| crystal | symmetry | functional | result |
|---|---|---|---|
| CrAs3 | Im-3 | r2SCAN | magnetic moment at the Cr site 2.77 μB; magnetic moment at the As site -0.04 μB |
| Y2NiAl4Ge2 | I4/mmm | r2SCAN | elastic tensor component C11 180 GPa; elastic tensor component C12 56.7 GPa; elastic tensor component C13 47.1 GPa; elastic tensor component C33 212 GPa; elastic tensor component C44 60.7 GPa; elastic tensor component C66 76.7 GPa |
| HgAs2 | P-3m1 | r2SCAN | r2SCAN band gap without spin-orbit coupling 0.28 eV |
| MgRhCuAu | Pmmm | r2SCAN | NN Cu–Au separation 2.68 angstrom; NN Mg–Rh separation 2.68 angstrom |